rev-vdW-DF2 predicts that the reaction Ru(CH3CH)Cp(CO)2* → RuCp(CO)2* + CH3CH* on Ru(10-15) (remark: this method puts whole depositions too far uphill) has a reaction energy at infinite separation of the adsorbed species of -1.36 eV.